Mg₂Ir₅CuB₂ (P4/mbm), Zn at the Ir position (ZnIr) (4-fold site), 1/20 substitution by r²SCAN (remark: doubtful) => density of electronic states g(E) within roughly 0.4 eV on either side of the Fermi level 0.374 states/eV per atom
La₂Sc₂In₂O (I4/mmm), neutral O vacancy (VO), 35 atoms per supercell by HSE => density of electronic states g(E) within roughly 0.4 eV on either side of the Fermi level 0.398 states/eV per atom
CrMnFeGa (F-43m), W substituting for Mn, 1 in 8 by GGA-PBEsol => density of electronic states g(E) within roughly 0.4 eV on either side of the Fermi level 1.031 states/eV per atom
YScSe2 (R3m) by r²SCAN => density of electronic states g(E) within roughly 0.4 eV on either side of the Fermi level 0.441 states/eV per atom
LaIr₄Ge₆ (I4̄2m) by r²SCAN => density of electronic states g(E) within roughly 0.4 eV on either side of the Fermi level 0.292 states/eV per atom
iron(II,III) oxide (I4₁/amd), Os at the Fe position (OsFe) (6-fold site), 1/12 substitution by r²SCAN+rVV10 => density of electronic states g(E) within roughly 0.4 eV on either side of the Fermi level 0.488 states/eV per atom, spin polarisation of the electronic states near the Fermi level -95.82 %, cell spin magnetic moment 52 Bohr magnetons, largest atomic spin magnetic moment 3.941 Bohr magnetons
ZrNbSb (Fmmm) by BEEF-vdW => density of electronic states g(E) within roughly 0.4 eV on either side of the Fermi level 0.567 states/eV per atom
Pt₂Ni₂GeSi (P4mm), neutral Ge on the Ni site (GeNi), 24 atoms per supercell by HISS => density of electronic states g(E) within roughly 0.4 eV on either side of the Fermi level 0.281 states/eV per atom